DFT results

Formula & System & Theory & Remark & Molecular adsorption energy (negative if bound) [eV] \\
\hline
hydroxylated monoclinic ZrO2(-111), with 4.5 bridging OH per nm², carrying the product of O-H* + Ru(EtCp)(NC4H4) → O-Ru(EtCp)* + pyrrole & H2 adsorbed, 1.33 nm² cell & ωB97M-V//r²SCAN+rVV10 & not checked against measurements; the precursor's own reaction is doubtful & -0.21 \\
bare W(110) slab & Hf(NO3)4 adsorbed on a full inhibitor layer of butanethiol (bound by BuSH → C4H9S* + ½ H2; 6.1 per nm²), lateral cell area: 1.48 nm² & optB88-vdW//r²SCAN+rVV10 & not checked against measurements; the adsorbed precursor is ionized, so this holds only at about one per cell & -1.05 \\
bare Cu(111) slab & tricarbonyl(1,3-cyclohexadiene)ruthenium adsorbed on a full inhibitor layer of pyridine (bound by pyridine → C5H4N* + ½ H2; 4.7 per nm²), lateral cell area: 1.48 nm² & optB88-vdW//r²SCAN+rVV10 & not checked against measurements & -0.57 \\
bare Pt(111) slab & tetrakis(dimethylamido)hafnium adsorbed on a full inhibitor layer of butanal (bound by butanal → C4H7O* + ½ H2; 5.4 per nm²), lateral cell area: 1.67 nm² & optB88-vdW//r²SCAN+rVV10 & not checked against measurements; the reference layer relaxed to a lower form & -0.81 \\
bare Ru(10-10) slab & tetrakis(dimethylamido)hafnium adsorbed on a full inhibitor layer of aniline (bound by aniline → C6H6N* + ½ H2; 3.3 per nm²), less one molecule per cell,, lateral cell area: 0.92 nm² & r²SCAN+rVV10 & not checked against measurements; crowded by its periodic images; r2SCAN+rVV10's magnetism here may be an artefact & -1.34 \\
TiN(111) with a full monolayer of O at the next-layer N lattice sites and 1/3 ML H bonded to O & H2 adsorbed on a full inhibitor layer of trimethoxy(propyl)silane (bound by Si(nPr)(OMe)3 + H* → SiC5H13O2* + CH4O; 1.8 per nm²), lateral cell area: 1.62 nm² & r²SCAN+rVV10 & this method missed its lab check on layers' densities and losses & -0.12 \\
hydroxylated (0001) surface of hexagonal La$_2$O$_3$ with 10.0 OH groups per nm² & Mo(CO)6 adsorbed, lateral cell area: 1.20 nm² & optB88-vdW//r²SCAN+rVV10 & not checked against measurements; a lower, reacted state exists; the slab has a lower form; the surface has many forms, and lower ones may exist & -0.57 \\
hydroxylated monoclinic HfO2(-111), with 2.3 terminal OH and 2.3 bridging OH per nm² & HfCl4 adsorbed on a full inhibitor layer of butanethiol (bound by BuSH + OH* → C4H9S* + H2O; 3.8 per nm²), 1.31 nm² cell & r²SCAN+rVV10 & not checked against measurements; it binds more strongly between the inhibitors & -1.07 \\
amorphous SiO2 with 4.1 OH per nm² & tris(methylcyclopentadienyl)yttrium adsorbed, 1.45 nm² cell & optB88-vdW//r²SCAN+rVV10 & not checked against measurements; one patch of a glass that a learned potential made; the slab has a lower form & -1.73 \\
β-Si$_3$N$_4$(0001) slab with surface densities of 6.0 nm⁻² for Cl and 6.0 nm⁻² for NH & tricarbonyl(2,3-dimethylbutadiene)ruthenium adsorbed, lateral cell area: 1.50 nm² & rev-vdW-DF2//r²SCAN+rVV10 & not checked against measurements & -0.41 \\
wurtzite CoO(0001) with 5.7 bridging OH per nm² (a model of cobalt's native oxide), carrying the product of Ru(dmbd)(CO)3 → Ru(dmbd)(CO)2* + CO & H2 adsorbed, 1.40 nm² cell & HSE06-D3(BJ)//r²SCAN+rVV10 & not checked against measurements & -0.13 \\
amorphous Al$_2$O$_3$ with 7.2 OH per nm² after the reaction O-H* + Ru(EtCp)(dmpd) → O-Ru(EtCp)* + Hdmpd & H2 adsorbed, lateral cell area: 1.11 nm² & HSE06-D3(BJ)//r²SCAN+rVV10 & not checked against measurements; a bond of the adsorbed molecule is much longer than in the gas; one patch of a glass that a learned potential made; the slab has a lower form & -0.19 \\